{"formula": "clean TiN(100) versus amorphous SiO2 with a surface OH density of 4.1 per nm²", "case": "initial uptake of WCl5 after the inhibitor aniline (100 Pa; a layer with a one-molecule gap in each cell wherever it stays), p_precursor = 10 Pa", "xc": "transition-state theory on rev-vdW-DF2//r2SCAN+rVV10 (no better than guessing on published processes)", "remark": "this method missed its lab check on sticking probabilities; first steps on ideal surfaces, not a film's selectivity; one patch of a glass that a learned potential made; the slab has a lower form; this approach missed its lab check on selectivity; uptake on TiN(100) is rough", "log10 of the uptake rate on TiN(100) over that on SiO2 (250 °C)": 1.3, "log10 of the uptake rate on TiN(100) over that on SiO2 (400 °C)": 2.0, "log10 of the uptake rate on TiN(100) over that on SiO2 (550 °C)": 2.3}